First-principles data

When Ba8O24Ru7 in P3m1, #156 is calculated with DFT (r2SCAN) (remark: the magnetic order is undecided), the net magnetic moment μ is 0.00 Bohr magnetons per atom. We ran DFT (r2SCAN) on Li2CaO2 in P63/mmc and found that its net magnetic moment μ is 0.00 Bohr magnetons per atom.